Within r2SCAN meta-GGA, LaRu2P2 [I4/mmm] is found to have a cell volume per atom of 17.8 Å³/atom.
Sr₃WO₆ [P2₁/c] was studied in DD-r2SCANH with spin-orbit coupling, where its minimum direct energy gap less the fundamental gap with the dielectric-dependent hybrid DD-r²SCANH equals 0.19 eV.